Calculated properties

1. Ag(001) on B-ended HfB2(0001) (aluminium diboride structure): r2SCAN+rVV10 W_sep 2.81 J m-2, min(W_sep, 2γ_metal) 2.59 J m-2, contact angle 0 degrees, interfacial distance 2.17 Å
2. P42/nmc HgI2(001) on P-4m2 InGaAs2(100) [zincblende (110)]: r2SCAN+rVV10 W_sep 0.19 J m-2, shortest distance across the interface 3.68 Å, dipole potential step across the interface 0.00 eV
3. TaC(100) [Fm-3m]/Ti2GaN(0001) [P6_3/mmc] junction: r2SCAN+rVV10 W_sep 4.18 J m-2, shortest distance across the interface 2.21 Å, ΔΦ (film relative to the substrate) -1.19 eV
4. CoSi2(111) [Fm-3m]/Ag(111) [Fm-3m] junction: r2SCAN+rVV10 W_sep 2.31 J m-2, shortest distance across the interface 2.45 Å, ΔΦ (film relative to the substrate) 0.67 eV
5. Pt2Si(101) with a CuPd(110) overlayer: r2SCAN+rVV10 W_sep 2.95 J m-2, min(W_sep, 2γ_metal) 2.95 J m-2, contact angle 59 degrees, interfacial distance 2.05 Å
6. NdB6(111) [Pm-3m]/BaNbO3(111) [Pm-3m] junction: r2SCAN+rVV10 W_sep 2.98 J m-2, shortest distance across the interface 2.42 Å, ΔΦ (film relative to the substrate) 0.04 eV
7. LaSeF(0001) [P6_3/mmc]/Bi2Se3(0001) [R-3m] junction: r2SCAN+rVV10 W_sep 0.25 J m-2, shortest distance across the interface 3.06 Å, dipole potential step across the interface -0.43 eV
8. Nb2AlC(0001) [P6_3/mmc]/AuSn(10-10) [P6_3/mmc] junction: r2SCAN+rVV10 W_sep 3.21 J m-2, shortest distance across the interface 2.83 Å, ΔΦ (film relative to the substrate) 0.34 eV
9. BN(0001) [P6_3/mmc]/NiO(100) [Fm-3m] junction: r2SCAN+rVV10 W_sep 0.61 J m-2, shortest distance across the interface 2.57 Å, dipole potential step across the interface -0.69 eV
10. RbI(110) [Fm-3m]/CdTe(110) [F-43m] junction: r2SCAN+rVV10 W_sep 0.20 J m-2, shortest distance across the interface 2.92 Å, dipole potential step across the interface -0.61 eV
11. TeO2(101) with an In(101) overlayer: r2SCAN+rVV10 (remark: this method failed its lab check) W_sep 0.52 J m-2, min(W_sep, 2γ_metal) 0.52 J m-2, contact angle 89 degrees
12. TiAl(101) on AlF3(01−12) (rhombohedral trifluoride structure): r2SCAN+rVV10 (remark: this method failed a lab check: a work of adhesion's change between two substrates) W_sep 0.85 J m-2, min(W_sep, 2γ_metal) 0.85 J m-2, contact angle 126 degrees
13. AlF3(01-12) [R-3c]/HoN(100) [Fm-3m] junction: r2SCAN+rVV10 W_sep 0.53 J m-2, shortest distance across the interface 2.38 Å, dipole potential step across the interface 0.18 eV
14. Fm-3m Pd(111) on P42/mnm GeO2(100): r2SCAN+rVV10 (remark: this method failed a lab check: work of separation) W_sep 0.80 J m-2
15. Pm-3m HoMg(100) on P-43m Cu3TaTe4(100): r2SCAN+rVV10 (remark: this method failed a lab check: work of separation) W_sep 1.91 J m-2
16. Sm2O2Te(101) [I4/mmm]/YPO4(100) [I4_1/amd] junction: r2SCAN+rVV10 W_sep 0.74 J m-2, shortest distance across the interface 2.19 Å, dipole potential step across the interface -1.36 eV